Computed values

compound & space group & theory & optical reflectivity R at 450 nm [%] & optical reflectivity R at 550 nm [%] & optical reflectivity R at 633 nm [%] & optical reflectivity R at 650 nm [%] \\
\hline
Na3Cd4F12 & Im-3 & r2SCAN & 1 & 0.0 & 3 & 5 \\
ordered Hf$_{0.5}$Zr$_{1.5}$SnC & P3m1 & r2SCAN & 49 & 47 & 47 & 47 \\
MoRh$_2$Pt$_6$ & P4$_2$/mnm & r2SCAN & 73 & 76 & 77 & 77 \\
La$_4$Cu$_5$Sb$_8$ & P4mm & r2SCAN & 51 & 50 & 50 & 50 \\
RhV$_2$S$_6$ & C2/m & r²SCAN+rVV10 & 39 & 39 & 41 & 42 \\
Au2Bi2Sb & R-3m & r²SCAN+rVV10 & 87 & 87 & 86 & 86 \\
ordered Mg$_{0.5}$Zn$_{0.5}$Ga & Pnma & r2SCAN & 79 & 76 & 73 & 72 \\
Ag$_5$SF$_2$ & Cm & r2SCAN & 28 & 33 & 37 & 38 \\
Ba$_3$Ag$_2$Zn$_9$ & Immm & r2SCAN & 54 & 55 & 56 & 57 \\
Zr$_3$Co$_2$Pd & P4/mmm & r2SCAN & 41 & 48 & 50 & 50 \\
Tb3Tl5 & Cmcm & r2SCAN & 57 & 58 & 61 & 61 \\
Sc$_5$TiN$_6$ & C2/m & r2SCAN & 29 & 27 & 18 & 17 \\